FeCoSi4 [R-3m] | PET-OMat-S (machine-learned potential) | second-order elastic constant C44 52.71 GPa
SnSi6C7 [R3m], uniaxial strain ∥ [0001]: +2.4% | PET-MAD-S 1.6+D3(BJ) (machine-learned potential) | volume per atom 11.3 A^3/atom
GeSi2O6 [C222], -2.25% uniaxial strain along [001], other dimensions held | DFT-LDA | calculated E_g^dir 4.625 eV
MgZn5O6 [C222], uniaxial strain ∥ [001]: +3% | r²SCAN+rVV10 | direction-averaged hole mass m_h (harmonic mean) 0.636 mₑ
LaFe4P12 [Im-3], +1% biaxial strain in the (001) plane, other dimensions held | GGA-PBEsol | ΔE vs. the undeformed cell 3.495 meV per atom | average in-plane normal stress (+ tensile, − compressive) 4.130 GPa
BiI2 [I4/mmm] | PBE+D3 | volume per atom 35.3 A^3/atom
CdSc2SnO6 [P-6m2] | DFT-LDA | Hill shear modulus 31.68 GPa | VRH Young's modulus 88.81 GPa | second-order elastic constant C11 233.8 GPa | second-order elastic constant C12 199.5 GPa | second-order elastic constant C13 109.9 GPa | second-order elastic constant C33 149.5 GPa
GaAlN2 [R3m], +1.5% uniaxial strain along [11-20], other dimensions held | SevenNet-0+D3(BJ) (machine-learned potential) | ΔE vs. the undeformed cell 2.618 meV per atom | uniaxial stress (tension positive) 5.146 GPa